{"compound": "intermetallic HfAu2Al", "space_group": "P63/mmc", "method": "r²SCAN", "ΔHf [eV per atom]": -0.52}
{"compound": "ordered Hg0.8Mg0.2Se0.8Te0.2", "space_group": "Imm2", "method": "LDA", "remark": "doubtful: it includes the strain energy of another functional's geometry", "ΔHf [eV per atom]": -0.33}
{"compound": "ordered Rb0.5Li0.5I", "space_group": "Cmcm", "method": "PBEsol", "ΔHf [eV per atom]": -1.51}
{"compound": "SnZnS2", "space_group": "P-3m1", "method": "r²SCAN", "ΔHf [eV per atom]": -0.46}
{"compound": "MgHg2Zn3S6", "space_group": "Cm", "method": "PBEsol+D3(BJ)", "remark": "doubtful: it includes the strain energy of another functional's geometry", "ΔHf [eV per atom]": -0.73}
{"compound": "Sc2TiB6 (scandium titanium boride)", "space_group": "P6/mmm", "method": "PBEsol", "ΔHf [eV per atom]": -0.96}
{"compound": "NbNi2Si2", "space_group": "P4/mbm", "method": "SOGGA11", "ΔHf [eV per atom]": -0.36}
{"compound": "Al3BN2P2", "space_group": "Pm", "method": "optB86b-vdW", "remark": "doubtful: it includes the strain energy of another functional's geometry", "ΔHf [eV per atom]": -0.78}
{"compound": "ordered GaSbTe0.5S1.5Se", "space_group": "P1", "method": "rev-vdW-DF2", "remark": "doubtful: it includes the strain energy of another functional's geometry", "ΔHf [eV per atom]": -0.34}
{"compound": "intermetallic Co2PdAl3", "space_group": "P4/mmm", "method": "mBEEF", "ΔHf [eV per atom]": -0.79}
{"compound": "ordered Cd0.75Zn0.25S0.5Te0.5", "space_group": "R3m", "method": "optB86b-vdW", "remark": "doubtful: it includes the strain energy of another functional's geometry", "ΔHf [eV per atom]": -0.53}
{"compound": "Ru4SnN2O", "space_group": "P-6m2", "method": "r²SCAN", "ΔHf [eV per atom]": 0.27}
{"compound": "intermetallic Pd2Ga3", "space_group": "P-3m1", "method": "PET-OMat-S (machine-learned potential)", "ΔHf [eV per atom]": -0.52}
{"compound": "PbSeSn4Te4", "space_group": "I4/mmm", "method": "r²SCAN", "ΔHf [eV per atom]": -0.34}
{"compound": "Zn2OS", "space_group": "I-42d", "method": "MACE-MPA-0+D3(BJ) (machine-learned potential)", "ΔHf [eV per atom]": -1.17}
{"compound": "F5H2In", "space_group": "P1", "method": "rVV10", "ΔHf [eV per atom]": -2.03}